Crystal & Space group & Method & Formation enthalpy [eV per atom] \\
\hline
monoclinic Y5Fe10Ir3 & No. 12 & PBE & -0.30 \\
cubic BaSrTi2O6 (BST50) & No. 225 & HSE06 & -3.24 \\
orthorhombic NaGaTeSe & No. 24 & HSEsol & -0.82 \\
cubic Fe7Co8Sb & No. 221 & r2SCAN & -0.14 \\